Computed values

F⁺ fragment ion production via e⁻ + Si(SiH3)F3 → Si(SiH3)F2 + F⁺ + 2e⁻ in the gas phase by r2SCAN-D4//ωB97X-D3(BJ) (remark: not checked against measurements) => thermochemical onset at 0 K 24.21 eV
freestanding HfO2 membrane with (210) faces and 8 cation layers, derived from the antipolar orthorhombic Pbca polymorph, indexed on a 10.0 × 5.2 × 5.0 Å cell, bare by r2SCAN+rVV10 (remark: not checked against measurements) => average bond length of 2-fold coordinated surface O 1.99 Å, mean Bader charge of 2-coordinate oxygen at the surface -1.25 e, average bond length of 3-fold coordinated surface O 2.10 Å, mean Bader charge of 3-coordinate oxygen at the surface -1.31 e
the gas-phase dissociation RuBr → Ru + Br by r2SCAN-D4//ωB97X-D3(BJ) (remark: not checked against measurements; an atom's spin-orbit lowering may be too small) => D_0 3.31 eV
Ru (space group No. 194), Ag solute–vacancy exchange jump into a neighboring Ru site, 2.7 Å jump with fractional vector 1, 1, 0 by RPBE + a wind-force scattering model (remark: the same calculation in r2SCAN missed its lab check; the calculated sign isn't robust; its sign is often wrong in transition metals) => electromigration wind-force coefficient K, Z*_wind × ρ, with j parallel to the jump vector (negative = force in the direction of electron flow) -2 uOhm cm
organosilicate glass (SiCOH) with one methyl group to three Si (modelled as Si30C10O55H30), reaction Si-O + H2 → Si-H + H-O of one molecule with one Si-O bond, at one 1.6 Å bond picked as typical, with the attacked Si bonded to 4 O, and the leaving O to 2 Si at an angle of 164° to the bond by PBE0-D3(BJ) on r2SCAN+rVV10 geometries (remark: the same calculation in r2SCAN+rVV10 missed its lab check on reaction energies; the glass is a bond-switching model) => ΔEr with respect to the isolated gas molecule and the empty glass host (exothermic if < 0) 1.17 eV
polar orthorhombic (Pca21) HfO2 with Zr on 25% of the cation sites, with the dopants filling adjacent cation planes in turn, normal to the polar phase's a axis, stress-free, Hf24Zr8O64 cell, single domain, axis 1 the long one and 3 along the polarization as counted from fluorite by r²SCAN (remark: not checked against measurements) => elastic stiffness coefficient c11 (Voigt notation) 383 GPa, elastic stiffness coefficient c22 (Voigt notation) 410 GPa, elastic stiffness coefficient c33 (Voigt notation) 403 GPa, elastic stiffness coefficient c23 (Voigt notation) 132 GPa, elastic stiffness coefficient c13 (Voigt notation) 110 GPa, elastic stiffness coefficient c12 (Voigt notation) 146 GPa
HfF4(100) with a single HfF4 unit added, reaction HfBr3* + F* → HfFBr3(g) at the added Hf atom (originally bonded to 6 F), 1.52 nm² cell by r2SCAN+rVV10 (remark: not checked against measurements) => ΔE_des of the etch product 1.84 eV
transition-state structure for H diffusing into the Cu(100) slab, 1.7 H atoms/nm², between its most stable site on the surface and that up to 2.15 Å deep by rev-vdW-DF2 => lower of the two H vibrational frequencies perpendicular to the path (host atoms fixed) 1171 cm-1, frozen-host vibration frequency of the hydrogen atom for the harder of its two modes transverse to the path 1299 cm-1
tetragonal Hf0.5Zr0.5O2 in P42/nmc with La at 6.25% and Si at 3.12% of the cation sites and O vacancies at 1.56% of the O sites for charge neutrality, stress-free, one quasi-random Zr15Hf14La2SiO63 cell by r2SCAN+rVV10 => CN_eff(Si) 4.0, average length of bonds to Si 1.668 Å, CN_eff(O) 3.2, average length of bonds to O 2.119 Å
the gas-phase reaction Zn(vinyl)Cl → ZnCl + vinyl by a collision-limit estimate on r2SCAN-D4//PBE0-D3(BJ) (remark: not checked against measurements) => upper limit of log10 k∞ (k∞ in s⁻¹) at 200 °C -16.9, upper limit of log10 k∞ (k∞ in s⁻¹) at 300 °C -10.8, upper limit of log10 k∞ (k∞ in s⁻¹) at 400 °C -6.5
TiSi2 (space group No. 63), vacancies created by randomly removing Ti atoms, 12.1 per 100 lattice sites, or 36% of the Ti sites by GGA-PBEsol (remark: a cell changed shape, which a film might not allow) => smallest nearest-neighbour separation between titanium atoms 2.95 Å, closest Ti···Si contact 2.46 Å, smallest nearest-neighbour separation between silicon atoms 2.32 Å
methylated amorphous SiO2 (a model of SiOCH), with 2.8 Si-CH3 and 1.4 OH per nm², bis(cyclopentadienyl)cobalt adsorbed on a full inhibitor layer of bis(dimethylamino)dimethylsilane (bound by SiMe2(NMe2)2 + H* → SiC4H12N* + C2H7N; 0.7 per nm²), 1.45 nm² cell, gas at 10 Pa by transition-state theory on r2SCAN+rVV10 (remark: not checked against measurements; one patch of a glass that a learned potential made; the slab may have a lower form; with estimated vibrations) => log10(θ) at adsorption-desorption equilibrium for the intact molecule, 250 °C, reactions ignored -7.2